When tetragonal WCo$_7$P$_2$ in No. 139 is calculated with r2SCAN, the volume is 11.2 A^3/atom.